- Si on C's site near the interface of SiO2 on 4H-SiC(11-20), 0.3 Å into the 4H-SiC from interface 2, at a site bonded to 1 O + 3 Si, Fermi level at the VBM of 4H-SiC, against Si and graphite: HSE06 (remark: one site in one model; includes a wider rearrangement of the stack; not checked against measurements) defect formation energy in charge state -2 8.04 eV
- D022 TaPd₃: PBEsol a-axis length 3.876 Å, c lattice constant 7.956 Å [experimental value: a = 3.89 Å (TiAl3 type (DO22))]
- unsupported (100) thin film of I41/amd anatase TiO₂ with a thickness of 8 metal-atom layers, 2×1 in-plane cell, uptake of 2 NH₃ per face per 72 Å²: r²SCAN on r²SCAN+rVV10 geometries (remark: not checked against measurements; these methods wrongly put other TiO2 phases below rutile) formation energy from bulk rutile (P42/mnm) and free NH₃ molecules at 0 K 80.9 meV per cation, bulk transformation energy from rutile (P42/mnm) to the polymorph from which the slab was cut -42.5 meV per cation
- 3-atom Au cluster on bare NiSi(010), in the setting Pnma, whose b is the shortest axis, putative global minimum, including any reaction with the surface: r²SCAN+rVV10 (remark: may include a change of the surface itself; it reacts with the surface, and a lower structure may well be missing; the thin slab distorts; the surface is metastable, as it has a lower form) min. d(Au–Au), intracluster 2.79 Å, distance to the nearest surface Si atom 2.38 Å, net Bader charge of the cluster -1.86 e, sum of the Hirshfeld spin moments of the cluster atoms 0.0 μ_B, cluster–substrate binding energy excluding the relaxation of the detached cluster (positive = bound) 9.72 eV
- Si (silicon), Hᵢ–S_{Si}, charge +1, C3v symmetry, local vibrational mode: the highest of 2, mainly a stretch of Si-H: r2SCAN H→D isotope shift of the defect's harmonic vibrational frequency -557.9 cm-1, harmonic H/D frequency ratio with the defect's H replaced by D 1.393, Δω_harm (²⁸Si→³⁰Si, one Si at 1.51 Å from defect H) -1.9 cm-1
- product complex of the vapor-phase ligand redistribution MoOCl₄ + AlI₃ → MoOCl₃I + AlClI₂, 2S+1 = 1: ωB97M-V//ωB97X-D3(BJ) (remark: not checked against measurements) H(298 K) − ΣH(free reactants, 298 K) -96.5 kJ/mol
- (0001)-oriented β-Si₃N₄ with 6.0 NH₂ and 6.0 NH surface species per nm², band of the symmetric N-H stretch of weakly hydrogen-bonded NH2 bonded to Si (7 modes per cell) at the reacting site before the step N-H* + MoF6 → N-MoF5* + HF, 1.5 nm² surface cell: rev-vdW-DF2 mean length of the bonds involved in the stretch 1.021 Å
- pristine Cu(111), reaction [C4H9O3P]H* + RuO4 → [C4H9O3P]ORuO2(OH)* at a full inhibitor layer of butylphosphonic acid (bound by BuPO3H2 → PC4H10O3* + ½ H2; 5.4 per nm²), supercell area 1.48 nm², p_gas = 10 Pa: transition-state theory on rev-vdW-DF2//r²SCAN+rVV10 (remark: not checked against measurements; with estimated vibrations) base-10 logarithm of the reverse rate coefficient in s⁻¹ at 250 °C -4.4, log10 of the reaction probability at 250 °C -10.2
- CH3Br adsorbed on Si-terminated Mo3Si(110): detailed balance with unit sticking on optB88-vdW//rev-vdW-DF2 (remark: the same calculation in rev-vdW-DF2 missed its lab check on binding energies) log10 k_des(200 °C) in s⁻¹ 9.2, log10 k_des(300 °C) in s⁻¹ 10.2, log10 k_des(400 °C) in s⁻¹ 10.8
- atomic O adsorbed on Ir(111) precovered with 1.9 (MeCp) per nm², supercell area of 1.61 nm²: optB88-vdW//rev-vdW-DF2 (remark: the same calculation in rev-vdW-DF2 missed its lab check on clean surfaces) formation energy relative to H₂O(g) and H₂(g) 0.36 eV
- La atom dissolved interstitially in amorphous Si₃N₄, most stable site in each amorphous cell, cell-averaged: r2SCAN (remark: not checked against measurements; a learned potential made the glass; the guest binds to a flaw of the glass in some cells; a charge between them is left out, as it didn't stay on the guest) (+3/+1) charge transition level above the VBM 0.94 eV
- otherwise H-covered (0001) surface of 4H-SiC, reaction PH2* → PH* + H* (decomposition of an adsorbed fragment; the group's H moves to a surface Si atom that is two bonds from its site) at two neighbouring top atoms (Si-PH2 and bare Si), 0.98 nm² supercell: transition-state theory on HSE06-D3(BJ)//r²SCAN+rVV10 (remark: r2SCAN+rVV10 missed its lab check on barriers) log10(k/s⁻¹) at 1100 °C 11.6, log10(k/s⁻¹) at 1350 °C 11.7, log10(k/s⁻¹) at 1600 °C 11.9
- amorphous InGaZnO4 of low density (5.53 g/cm³), O atom (bonded to 3 In and 1 Zn; 3.54 Å from the defect) at interstitial H (charge -1; as a hydroxyl; nearest metals Zn at 2.4 Å, Zn at 2.5 Å, Zn at 2.6 Å, In at 3.3 Å and Ga at 3.4 Å): HSE06 on r²SCAN geometries (remark: such values missed their lab check; a learned potential made the glass; it may ionize in a larger cell; metals trap two of the electrons, and in HSE06 such forms are almost never as stable as charge +1; includes a lasting rearrangement of the glass) nuclear quadrupole coupling constant C_Q of ¹⁷O 2.93 MHz
- normal-density amorphous SiO₂ generated by bond switching, reaction Si-O + H2O → Si-OH + H-O of one molecule with one Si-O bond, one representative site, d(Si–O) = 1.6 Å, ∠Si–O–Si = 156°, attacked Si bound to 4 O, leaving O to 2 Si: r²SCAN+rVV10 (remark: the glass is a bond-switching model) ΔE_ZPE (free gas + empty glass → pre-reactive complex) 0.09 eV, ZPE correction to the barrier measured from the separated reactants (free gas and empty glass) 0.03 eV, ΔZPE of reaction (vs. free molecule + bare glass) 0.10 eV
- oxygen interstitial near the heterointerface of an amorphous HfO₂ film on amorphous InGaZn₄O₇, 0.5 Å into the amorphous InGaZn4O7 from interface 1, bonded to 1 Ga + 1 Hf + 1 O at charge 0, bonded to 1 Ga + 1 Hf + 2 Zn at charge -2: r2SCAN (remark: one site in one model; the same calculation in HSE06 missed its lab check) U_eff (q = -1) -0.05 eV
- substitutional La atom occupying the Hf site at the (011) wall between head-to-tail 90° domains in polar orthorhombic Hf₀.₅Zr₀.₅O₂ (Pca21), a twin that exchanges b and c, by the operation (a,c,b), cations ordered in planes that alternate along a, charge -1, defect at (0, 0, 0) of the non-polar parent's cell, one defect per 75 Å² of wall: r²SCAN+rVV10 (remark: not checked against measurements; the periodic cell distorts the wall's potential step; the wall slides freely from some places; uncorrected for its images' field, which can attract the wall) domain-wall binding energy of the defect (positive = bound) 0.180 eV